Simulation summary

the gas-phase ligand exchange Rh(CH2CHCH2)(CO)2 + AlCl3 → RhCl(CO)2 + Al(CH2CHCH2)Cl2
functional: r2SCAN-D4//ωB97X-D3(BJ)
remark: not checked against measurements
enthalpy change from reactants to products at 298 K: 164.1 kJ/mol

HCl-adsorbed rutile SnO2(110) (surface density 7.0 HCl nm⁻², no preadsorbed species), 1.29 nm² cell
functional: r2SCAN+rVV10
remark: a rebuilt layer, which a real surface needn't reach; sensitive to the slab's thickness
average Bader charge on added Cl atoms coordinated to 1 Sn: -0.59 e
mean length of the Cl-Sn bonds formed by added Cl with Sn coordination number 1: 2.382 Å

Ca-doped antipolar orthorhombic Pbca ZrO2 with 6.25% Ca on the cation sites and 3.12% charge-compensating O vacancies on the O sites, stress-free, one quasi-random Zr30Ca2O62 cell
functional: HSE06 on r2SCAN+rVV10 geometries
remark: not checked against measurements; the polar phase is strongly distorted
energy referenced to the polar Pca21 structure: -8.0 meV per formula unit

aqueous cleavage of the Ge-S bond of Ge(OH)3-SGeH3 (a cluster model of sulfur-passivated germanium) by HF with H3O⁺, 3 further explicit waters, etchant at 1 mol/L, its parts already together, associative path
functional: r2SCAN-D4/SMD//B3LYP-D4
remark: this method missed its lab check
Gibbs free energy barrier at 25 °C (largest rise from the reactants or any preceding minimum): 56.6 kJ/mol
log₁₀(k_TST/s⁻¹) per bond (25 °C, [preassociated etchant] = 1 M): 2.9

interstitial H near the interface of pseudomorphic Si0.5Ge0.5 on Si(001), 6.8 Å into the Si from interface 1, bonded to 2 Si at charge +1, bonded to 1 Si at charge -1
functional: r2SCAN
remark: one site in one model; shallow levels aren't counted
most stable defect charge state with the Fermi energy at the valence-band maximum of Si0.5Ge0.5: 1 e
lowest-energy charge state with the Fermi level at the Si0.5Ge0.5 CBM: -1 e

dissociative electron ionisation of an isolated TaBr5 molecule into TaBr4⁺, atomic bromine and 2 outgoing electrons
functional: CCSD(T)//ωB97X-D3(BJ)
remark: not checked against measurements
minimum energy thermochemically required for the reaction at 0 K: 9.66 eV

aqueous-phase oxidation of the germanium–hydrogen bond in GeF3-H by peroxyacetic acid, 3 further explicit waters, etchant at 1 mol/L, multistep oxidation
functional: ωB97M-V/C-PCM//B3LYP-D4
remark: this method missed its lab check; no saddle was found, so a constrained structure stands in for it; in ωB97M-V/SMD it lies below a neighboring minimum, so is no barrier from that side
G(TS1) − G(separated reactants) for Ge–O bond formation with H transfer at 25 °C: 36.0 kJ/mol

HCOOH adsorbed on amorphous Si3N4 with 4.3 NH2 and 4.3 NH per nm², coverage 0.86 per nm², intact
functional: r2SCAN+rVV10
remark: one small patch, and a learned potential made the glass; the surface is metastable, as it has a lower form
adsorbate net charge from Bader analysis: -0.11 e
adsorption-induced vacuum level shift: 0.56 eV

undercoordinated Si atom (two bonds to O, one to Si, one dangling) near the boundary between SiO2 and the (110) surface of Si0.75Ge0.25 strained to a Si substrate, 1.4 Å into the amorphous SiO2 from interface 1, total charge -1, reaction: Si-H + H in a bond of the channel → bare Si + H2
functional: HISS
remark: one path at one site in one model; the bonds that change differ from those named; the same calculation in HSE06 missed its lab check
Ea,fwd: 2.42 eV

the gas-phase dissociative ionization e⁻ + Si(OH)3 → Si(OH)2 + OH⁺ + 2 e⁻
functional: ωB97M-V//ωB97X-D3(BJ)
remark: not checked against measurements
minimum energy thermochemically required for the reaction at 0 K: 16.19 eV

gas-phase reaction Rh(allyl)(CO)2 → Rh(allyl)(CO) + CO
functional: ωB97M-V//PBE0-D3(BJ)
remark: not checked against measurements
bond dissociation enthalpy (BDE) at 298 K: 176.1 kJ/mol
reaction Gibbs free energy at 298 K and 1 bar: 129 kJ/mol
reaction Gibbs free energy at 500 K and 1 bar: 97 kJ/mol
reaction Gibbs free energy at 700 K and 1 bar: 65 kJ/mol

a bilayer of α-In2Se3-type Ga2Se3 (fourfold side up) on α-In2Se3-type Ga2Se3 (fourfold side down) in AbBcA BcAaB stacking, sites lettered from the bottom, anions in capitals
functional: optB86b-vdW
remark: not checked against measurements; sensitive to the choice of valence shells
spacing of the atomic planes bounding the van der Waals gap: 3.033 Å

amorphous indium gallium oxide with an atomic In:Ga ratio of 1:1, O atom (bonded to 2 In and 1 Ga; to 3 In and 1 Ga without the defect; 2.84 Å from the defect) at an O vacancy (charge +2; the missing O was bonded to 1 In and 2 Ga; nearest metals In at 2.1 Å, Ga at 2.2 Å, Ga at 2.3 Å, Ga at 2.7 Å and Ga at 3.2 Å)
functional: HSE06 on r2SCAN geometries
remark: such values missed their lab check; a learned potential made the glass; includes a lasting rearrangement of the glass
¹⁷O quadrupole coupling C_Q (eQV_zz/h): 4.14 MHz

4H-SiC, B interstitial (B(i)), 4H polytype, charge +2, spin 1/2, about C3v symmetry, nucleus: C with 4 Si at 1.88 to 1.90 Å, 4.22 Å from the atom with the most spin, mean of 3 alike
functional: r2SCAN on HSE06 geometries
Voronoi spin population of the atom: 0.025 electrons

gaseous pentamethylcyclopentadiene (C5Me5H), C atom (bonded to H and 3 C), isolated molecule
functional: r2SCAN on r2SCAN+rVV10 geometries
ground-state partial charge on C from Bader analysis: -0.01 e
Bader charge on C in the core-hole state, including the charge of the hole: -1.10 e

benzene adsorbed on Si(100)-(2×1), with one Cl on each dimer atom, coverage 0.85 per nm², intact
functional: ωB97M-V//r2SCAN+rVV10
remark: not checked against measurements
adsorbate binding energy Eb (more negative = stronger binding): -0.32 eV

fluorine substituting for oxygen in amorphous indium gallium zinc oxide (In:Ga:Zn = 3:1:1), at an O site originally bonded to Ga at 1.83 Å, In at 2.07 Å, In at 2.20 Å
functional: r2SCAN
remark: a learned potential made the glass; not checked against measurements; one site in one model; includes a lasting rearrangement of the glass
E_CBM - E(1+/1-): -1.48 eV

α-quartz SiO2(0001) with 9.7 geminal silanols per nm², etch step (*O)2Si(OH)2 + HCOOH(g) → (*O)Si(OCHO)(OH)2 + *OH (HCOOH breaking the Si-O back bond), 1.44 nm² cell
functional: rev-vdW-DF2//r2SCAN+rVV10
remark: r2SCAN+rVV10 missed its lab check on barriers
activation barrier relative to the adsorbed reactants: 2.19 eV
saddle-point energy relative to the separated-reactant asymptote: 1.61 eV
ΔE‡_rev: 0.41 eV

reaction Ru(dmpd)2* → Ru(dmpd)* + dmpd* on Ru(0001), dmpd: 2,4-dimethylpentadienyl
functional: rev-vdW-DF2
remark: this method puts whole depositions too far uphill
energy change of the surface reaction, each species adsorbed on its own: -3.36 eV

amorphous indium gallium zinc oxide with an atomic ratio of In:Ga:Zn = 1:1:4, O atom (bonded to 4 Zn; 3.36 Å from the defect) at an O vacancy holding two H (charge 0; as two H on metals; the missing O was bonded to 4 Zn; nearest metals Zn at 1.9 Å, Zn at 2.0 Å, Zn at 2.1 Å, Zn at 2.1 Å and Zn at 3.7 Å)
functional: LAK on r2SCAN geometries
remark: such values missed their lab check; a learned potential made the glass; includes a lasting rearrangement of the glass
¹⁷O quadrupole coupling C_Q (eQV_zz/h): 2.98 MHz

O-deficient, Co-doped monoclinic Hf0.5Zr0.5O2 (P21/c), 3.12% of cation sites holding Co and 1.56% of O sites empty for charge neutrality, stress-free, one quasi-random Zr16Hf15CoO63 cell
functional: r2SCAN+rVV10
effective coordination number of O: 3.4
average bond length of O: 2.131 Å

low-density a-InGaZnO4 (ρ = 5.24 g/cm³), O atom (bonded to 1 In and 2 Ga; 2.76 Å from the defect) at interstitial H (charge -1; as a hydroxyl; nearest metals Zn at 2.7 Å, In at 2.7 Å, Ga at 3.0 Å, Ga at 3.1 Å and In at 3.2 Å)
functional: HSE06 on r2SCAN geometries
remark: such values missed their lab check; a learned potential made the glass; metals trap two of the electrons, and in HSE06 such forms are almost never as stable as charge +1; includes a lasting rearrangement of the glass
¹⁷O quadrupole coupling C_Q (eQV_zz/h): 4.30 MHz

gaseous aniline
functional: binary-encounter-Bethe (BEB) theory on Hartree-Fock orbitals with an ωB97M-V threshold
peak electron-impact TICS: 15.1 Å²

a-HfO2 (6.7 OH/nm²), surface O atom (bonded to H and Hf, and to Mg of the adsorbate; 1.2 Å below the adsorbate-free surface's top heavy atom; one of 2 alike) beside intact adsorbed MgCp2, coverage 0.84 per nm²
functional: r2SCAN on r2SCAN+rVV10 geometries
remark: one small patch, and a learned potential made the glass; partly dissociated, with a bond stretched by over 18%
ground-state partial charge on O from Bader analysis: -1.39 e
Bader charge on O in the core-hole state, including the charge of the hole: -0.85 e

gaseous ZrCp(NH2)2, name: diamido(cyclopentadienyl)zirconium
functional: binary-encounter-Bethe (BEB) theory on Hartree-Fock orbitals with an ωB97M-V threshold
remark: not checked against measurements; Hartree-Fock's electronic state may differ from DFT's
peak electron-impact TICS: 21.1 Å²
electron impact energy at maximum σ_ion: 72 eV

amorphous AlOF, ligand transfer F* + Hacac → acac* + HF, which hands acac to a top Al atom (originally bonded to 4 F and 2 O), 1.39 nm² cell
functional: RPBE//r2SCAN+rVV10
remark: not checked against measurements; includes a rearrangement after desorption; one site of one small amorphous model; other bonds change too; the product has a lower form; the starting site has a lower form
energy of the desorbed gaseous product relative to its adsorbed state: -0.56 eV

C2H5* dissociation to C2H4* and H* on the Al/Ni-terminated NiAl(110) surface at a preadsorbed CN coverage of 4.3 nm⁻², 0.94 nm² cell
functional: harmonic transition-state theory on optB88-vdW//rev-vdW-DF2
remark: the same calculation in rev-vdW-DF2 missed its lab check on clean surfaces' barriers; the search may have missed a lower arrangement of the layer
lg(k_fwd/s⁻¹) at 200 °C: 4.9
lg(k_fwd/s⁻¹) at 300 °C: 6.3
lg(k_fwd/s⁻¹) at 400 °C: 7.2
log10 of the backward rate constant in site⁻¹ s⁻¹ at 300 °C and unit coverages: 7.5

HfZrO4 [Pc], F on O's site, polar orthorhombic phase, Hf and Zr in alternate (001) planes, charge 0, spin 1/2, on the O site with 1 Hf and 2 Zr at a mean 2.11 Å, about C1 symmetry, nucleus: Hf with 7 O at 2.05 to 2.25 Å, 3.25 Å from the atom with the most spin
functional: PBEsol on HSE06 geometries
Voronoi spin population of the atom: 0.079 electrons

free-standing (0001) film of 5 cation layers cut from layered hexagonal (P63/mmc) AlN, indexed on a 3.3 × 3.3 × 4.1 Å cell, bare
functional: r2SCAN+rVV10
remark: not checked against measurements
distance between cation planes 1 and 2, counting inward from the surface (average of top and bottom faces): 2.002 Å
distance between cation planes 2 and 3, counting inward from the surface (average of top and bottom faces): 2.071 Å

Si(001)/Si4O5N2 interface, Si dangling bond (backed by three Si, a model of the Pb1 centre) near the interface, 1.0 Å into the Si from interface 2, total charge 0, reaction: Si-H → bare Si + H in a nearby bond
functional: HISS
remark: one path at one site in one model; the same calculation in HSE06 missed its lab check
Ea,fwd: 2.79 eV

V_O in a-In-Ga-Zn-O (In:Ga:Zn = 1:2:1)
functional: HSE06 (relaxed in HSE06)
remark: a learned potential made the glass; not checked against measurements
standard deviation across samples of the long-range diffusion barrier starting from the lowest-energy site, charge +2: 0.22 eV

BP [#216], Frank partial bounding an extrinsic stacking fault, Burgers vector 1/3⟨111⟩, line along ⟨110⟩, fault plane (111), core structure: 5/7 ring, with every atom fourfold, dipole array with cores 16 Å apart
functional: HSE06 on r2SCAN geometries
remark: this method missed its lab check; the cell has little or no gap, so it may not be converged; an electronic state is unsure
highest occupied level relative to the bulk VBM, over both cores (bulk band gap 1.96 eV): 0.59 eV
E_LUMO − E_VBM(bulk), lowest over both cores (bulk Eg = 1.96 eV): 0.97 eV